DFT results

| formula | case | theory | ΔE_mix vs. isostructural 2D TaMoTe₄ and 2D TaMoSe₄ [meV atom⁻¹] |
|---|---|---|---|
| MoSe₃TaTe | 2D form | r²SCAN | -5.701 |